formula; symmetry; theory; remark; result; experiment
copper vanadium oxide CuVO3; R-3c; DFT-r2SCAN; -; "largest atomic moment 0.51 μB; magnetisation 0.00 T; size of the spin polarisation at Fermi level 100 %"; -
La3NdNi2Ti2O12; P-1; DFT-r2SCAN; 4f moments left out; "largest atomic moment 1.59 μB; magnetisation 0.00 T; lead of parallel spins over the best other order -90 meV per magnetic atom"; -
Ni2(AsO4)F; Cc; r2SCAN+U; -; "largest atomic moment 1.73 μB; magnetisation 0.00 T; lead of parallel spins over the best other order -9 meV per magnetic atom"; -
TiVMn3Fe4Si3; P3m1; DFT-r2SCAN; -; "largest atomic moment 2.75 μB; magnetisation 0.18 T; size of the spin polarisation at Fermi level 100 %"; -
Li3CrF6; P21/c; r2SCAN+U; the magnetic order is undecided; "largest atomic moment 2.40 μB; magnetisation 0.36 T; lead of parallel spins over the best other order 0.0 meV per magnetic atom"; -
FeO2 (iron dioxide); I-42d; r2SCAN+U; -; "largest atomic moment 2.98 μB; magnetisation 0.00 T; lead of parallel spins over the best other order -148 meV per magnetic atom"; -
sodium lithium selenide Na4Li3Se; P4/nmm; DFT-r2SCAN; the magnetic order is undecided; "largest atomic moment 0.05 μB; magnetisation 0.02 T; size of the spin polarisation at Fermi level 8 %"; -
MnTi2GeO6; R3; r2SCAN+U; -; "largest atomic moment 4.20 μB; magnetisation 0.00 T; lead of parallel spins over the best other order -1 meV per magnetic atom"; -
VSiF8; Pmna; r2SCAN+U+rVV10; -; "largest atomic moment 0.75 μB; magnetisation 0.00 T; lead of parallel spins over the best other order -9 meV per magnetic atom"; -
Fe2NiPt; P4/mmm; DFT-r2SCAN; -; "largest atomic moment 3.13 μB; magnetisation 1.65 T; size of the spin polarisation at Fermi level 51 %; lead of parallel spins over the best other order 103 meV per magnetic atom"; Fe2NiPt (L1_0, P4/mmm): saturation magnetisation 1.66 T (film on MgO, nominal 25 at.% Ni, SQUID magnetometry)
Na8Cu4Ti3SnO16; P-1; r2SCAN+U; the magnetic order is undecided; "largest atomic moment 0.69 μB; magnetisation 0.13 T; lead of parallel spins over the best other order 0.0 meV per magnetic atom"; -
tantalum tungsten carbide TaWC2; Imm2; DFT-r2SCAN; -; "largest atomic moment 0.05 μB; magnetisation 0.07 T; size of the spin polarisation at Fermi level 11 %"; -
cobalt manganese gallium oxide Co2MnGa2O8; C2/m; r2SCAN+U; -; "largest atomic moment 2.61 μB; magnetisation 0.00 T; lead of parallel spins over the best other order -2 meV per magnetic atom"; -
MnFeCoNiB4; Pm; DFT-r2SCAN; -; "largest atomic moment 2.11 μB; magnetisation 0.00 T; size of the spin polarisation at Fermi level 0.00 %; lead of parallel spins over the best other order -39.4 meV per magnetic atom"; -
intermetallic Re3CoOs; Ama2; DFT-r2SCAN; -; "largest atomic moment 1.06 μB; magnetisation 0.00 T; size of the spin polarisation at Fermi level 0.00 %; lead of parallel spins over the best other order -31 meV per magnetic atom"; -
intermetallic CaFe2Co2; I4/mmm; DFT-r2SCAN; -; "largest atomic moment 2.82 μB; magnetisation 1.24 T; size of the spin polarisation at Fermi level 20 %; lead of parallel spins over the best other order 11 meV per magnetic atom"; -
NiGe2SiO7; P1; DFT-PBEsol; -; "largest atomic moment 1.55 μB; magnetisation 0.00 T; lead of parallel spins over the best other order -2 meV per magnetic atom"; -
bismuth manganese iron oxide Bi2MnFeO6; P1; DFT-HSE06; -; "largest atomic moment 3.91 μB; magnetisation 0.09 T; lead of parallel spins over the best other order -64 meV per magnetic atom"; -
titanium niobium oxide TiNbO4; P21212; r2SCAN+U; the magnetic order is undecided; "largest atomic moment 0.66 μB; magnetisation 0.00 T; lead of parallel spins over the best other order -0.5 meV per magnetic atom"; -
Co3P (tricobalt phosphide); Pnma; DFT-r2SCAN; -; "largest atomic moment 1.37 μB; magnetisation 0.95 T; size of the spin polarisation at Fermi level 31 %; lead of parallel spins over the best other order 29 meV per magnetic atom"; -
Cr6AlSi2B6; Cmmm; DFT-r2SCAN; the magnetic order is undecided; "largest atomic moment 0.37 μB; lead of parallel spins over the best other order -2 meV per magnetic atom"; -
Zr3Mn2Co6GeSb4; R3m; DFT-r2SCAN; the magnetic order is undecided; "largest atomic moment 3.64 μB; magnetisation 0.37 T; size of the spin polarisation at Fermi level 32 %; lead of parallel spins over the best other order 0.0 meV per magnetic atom"; -
scandium manganese germanide ScMn2Ge2; I4/mmm; DFT-r2SCAN; -; "largest atomic moment 3.31 μB; magnetisation 0.00 T; size of the spin polarisation at Fermi level 0.00 %; lead of parallel spins over the best other order -36 meV per magnetic atom"; -
Fe4GeSe6; P-4m2; DFT-r2SCAN; -; "largest atomic moment 3.02 μB; magnetisation 0.00 T; lead of parallel spins over the best other order -322 meV per magnetic atom"; -